First-principles data

Sn$_2$SiSe$_4$ (Cm)
functional: DFT-PBEsol
E$_{form}$: -0.4 eV atom⁻¹

Cu2SnSiF12 (P-1)
functional: DFT (r2SCAN)
E$_{form}$: -2.6 eV atom⁻¹

PtNi$_3$Ge$_4$ (Pm)
functional: DFT (LDA)
remark: doubtful: it includes the strain energy of another functional's geometry
E$_{form}$: -0.4 eV atom⁻¹

Sc$_2$Sb$_2$Se$_3$S$_3$ (Pm)
functional: DFT (LDA)
remark: doubtful: it includes the strain energy of another functional's geometry
E$_{form}$: -1.1 eV atom⁻¹

Ni$_3$Au$_2$In$_2$ (R-3m)
functional: DFT-PBEsol
E$_{form}$: -0.1 eV atom⁻¹

ordered Cs$_{0.5}$K$_{0.5}$C (Pnma)
functional: DFT (LDA)
remark: doubtful: it includes the strain energy of another functional's geometry
E$_{form}$: 0.5 eV atom⁻¹

Ag$_6$AsPO$_6$ (R3)
functional: WC
E$_{form}$: -0.7 eV atom⁻¹

Ta$_3$Ru$_4$Al (P4/mmm)
functional: hybrid DFT (HSE06)
remark: doubtful: it includes the strain energy of another functional's geometry
E$_{form}$: -0.7 eV atom⁻¹

Zn5HgSe4Te2 (P31m)
functional: BEEF-vdW
remark: doubtful: it includes the strain energy of another functional's geometry
E$_{form}$: -0.5 eV atom⁻¹

Hf$_3$CuC (Cmcm)
functional: PET-OMAD-S (machine-learned potential)
E$_{form}$: -0.5 eV atom⁻¹

NiV$_2$S$_4$ (C2/m)
functional: hybrid DFT (HSE06)
remark: doubtful: it includes the strain energy of another functional's geometry
E$_{form}$: -0.9 eV atom⁻¹

LaB8 (P6/mmm)
functional: WC
E$_{form}$: 0.6 eV atom⁻¹

Sb$_4$S$_2$SeTe$_3$ (Cm)
functional: DFT (LDA)
remark: doubtful: it includes the strain energy of another functional's geometry
E$_{form}$: -0.2 eV atom⁻¹

SrNiS$_3$ (P6$_3$/mmc)
functional: DFT (r2SCAN)
E$_{form}$: -1.0 eV atom⁻¹

Ta$_4$MoCr (P4/mmm)
functional: hybrid DFT (HSE06)
remark: doubtful: it includes the strain energy of another functional's geometry
E$_{form}$: 0.1 eV atom⁻¹

Y$_3$AgZn$_2$ (P4/mmm)
functional: PET-OMAD-S (machine-learned potential)
E$_{form}$: -0.4 eV atom⁻¹

SrYAuSe$_2$S (Pm)
functional: SOGGA11
E$_{form}$: -1.5 eV atom⁻¹

NiRe2O8 (P-3m1)
functional: rMS-RPBEl
remark: doubtful: it includes the strain energy of another functional's geometry
E$_{form}$: -1.2 eV atom⁻¹

BaPtGaSnGe (Aem2)
functional: optB88-vdW
remark: doubtful: it includes the strain energy of another functional's geometry
E$_{form}$: -0.7 eV atom⁻¹

W$_2$HfTiSi$_2$Ge$_6$ (C2)
functional: DFT (r2SCAN)
E$_{form}$: -0.1 eV atom⁻¹

SrCa2Al (P4mm)
functional: DFT (r2SCAN)
E$_{form}$: -0.1 eV atom⁻¹

CuZnBi (F-43m)
functional: r2SCAN+SOC
remark: doubtful: it includes the strain energy of another functional's geometry
E$_{form}$: 0.1 eV atom⁻¹

Sn$_4$PtS$_8$Se$_2$ (Cm), ultrathin sheet, 1-layer-thick film
functional: r2SCAN+D3(BJ)
E$_{form}$: -0.5 eV atom⁻¹

FeCoSi (Pnma)
functional: PET-OMat-S (machine-learned potential)
E$_{form}$: -0.4 eV atom⁻¹

Pt$_3$TeSe$_3$S$_2$ (Cm)
functional: PET-OMat-S (machine-learned potential)
remark: doubtful: it includes the strain energy of another functional's geometry
E$_{form}$: -0.4 eV atom⁻¹

WV2O6 (P42/mnm)
functional: SOGGA
remark: doubtful: it includes the strain energy of another functional's geometry
E$_{form}$: -2.3 eV atom⁻¹

YGeS (P4/nmm)
functional: DFT-PBEsol
E$_{form}$: -1.4 eV atom⁻¹

TaMo$_2$B$_2$ (P4/mbm)
functional: DFT (r2SCAN)
E$_{form}$: -0.5 eV atom⁻¹

Sc4GeS3 (I4/mmm)
functional: OFR2
remark: doubtful: it includes the strain energy of another functional's geometry
E$_{form}$: -1.8 eV atom⁻¹

Ag$_8$As (I4/mmm)
functional: DFT (r2SCAN)
E$_{form}$: 0.0 eV atom⁻¹

Y$_6$Lu$_2$O (Fm-3m)
functional: DFT-PBEsol
E$_{form}$: -0.6 eV atom⁻¹

MoIr$_3$Al$_2$ (P4/mmm)
functional: PET-OMAD-S (machine-learned potential)
E$_{form}$: -0.7 eV atom⁻¹